## unsupported 8-cation-layer ZrO2 (011) slab cleaved from the monoclinic P21/c phase, with 1 HCl taken up on each face per 38 Å² cell
r²SCAN+rVV10 results
remark: not checked against measurements
mean cation q_Bader (cation layer 1 from the surface, two-face average): 2.64 e
mean cation q_Bader (cation layer 2 from the surface, two-face average): 2.67 e
mean cation q_Bader (cation layer 3 from the surface, two-face average): 2.68 e
mean cation q_Bader (cation layer 4 from the surface, two-face average): 2.67 e

## vacuum-separated HfO2 (100) slab containing 8 cation planes and constructed from the tetragonal structure (space group P42/nmc), indexed on a 3.6 × 3.6 × 5.2 Å cell, with 1 HCl taken up on each face per 37 Å² cell
r²SCAN+rVV10 results
remark: not checked against measurements
mean cation q_Bader (cation layer 1 from the surface, two-face average): 2.61 e
mean cation q_Bader (cation layer 2 from the surface, two-face average): 2.67 e
mean cation q_Bader (cation layer 3 from the surface, two-face average): 2.67 e
mean cation q_Bader (cation layer 4 from the surface, two-face average): 2.67 e